* Ga2Ni2ScLa (P-3m1, #164), (11-20) surface plane, film thickness 8.5 Å: GGA-PBEsol average DOS within approximately ±0.2 eV of the Fermi level 0.992 states/eV per atom
* AuTa (P4/mmm, #123): r2SCAN+D3(BJ) average DOS within approximately ±0.2 eV of the Fermi level 0.602 states/eV per atom, average Fermi velocity 6.789 10⁵ m/s
* Zr6CN2 (P-31m, #162), (10-10) surface plane, film thickness 4.9 Å: HSE average DOS within approximately ±0.2 eV of the Fermi level 0.644 states/eV per atom
* Ti2TaMo6 (C2/m), (010) surface, 13.2 Å film: HSE average DOS within approximately ±0.2 eV of the Fermi level 0.687 states/eV per atom
* Mo6Ta2Ti (P-31m, #162), (11-20) surface plane, film thickness 7.7 Å: BEEF-vdW average DOS within approximately ±0.2 eV of the Fermi level 0.926 states/eV per atom
* GaZrSe (P4/nmm, #129), (100) surface plane, film thickness 7.3 Å: v2-sregTM (remark: doubtful) average DOS within approximately ±0.2 eV of the Fermi level 0.490 states/eV per atom
* TcCs2Br4I2 (I4/mmm, #139): r²SCAN average DOS within approximately ±0.2 eV of the Fermi level 1.477 states/eV per atom
* Ga8ZnNi6 (R-3, #148), (0001) surface plane, film thickness 9.7 Å: r2SCAN+rVV10 average DOS within approximately ±0.2 eV of the Fermi level 0.297 states/eV per atom
* Ca2Ni (Cmcm), (100) surface, 8.3 Å film: HSE average DOS within approximately ±0.2 eV of the Fermi level 0.606 states/eV per atom
* ZnAgSrSi2 (I-4m2, #119), (100) surface plane, film thickness 8.5 Å: r²SCAN average DOS within approximately ±0.2 eV of the Fermi level 0.345 states/eV per atom
* Au2MgSrGe2 (P-3m1, #164), (11-20) surface plane, film thickness 8.9 Å: DFT-LDA (remark: doubtful) average DOS within approximately ±0.2 eV of the Fermi level 0.523 states/eV per atom
* TaB2 (I41/amd), (110) surface, 11.2 Å film: GGA-PBEsol average DOS within approximately ±0.2 eV of the Fermi level 0.268 states/eV per atom